Simulation summary

formula	space group	theory	reflectance (450 nm) [%]	reflectance (550 nm) [%]	reflectance (633 nm) [%]	reflectance (650 nm) [%]
tetragonal AgAu4Sc5	P4/mmm	r²SCAN	30	28	48	51
monoclinic Mg3Rh2Sr4	C2/m	r²SCAN	44	50	54	56
tetragonal AuBaGa2Ge	I4mm	r²SCAN	53	56	57	56
tetragonal AgPt2Y2	P4/mbm	r²SCAN	46	44	51	54
LaMg4Pt	Pmma	r²SCAN	60	60	68	68
tetragonal AcOPRe	P4/nmm	r²SCAN	19	39	27	26
trigonal AlIn7Mg4	P-3m1	r²SCAN	86	85	84	84
orthorhombic CuSc3	Pnma	r²SCAN	49	54	56	57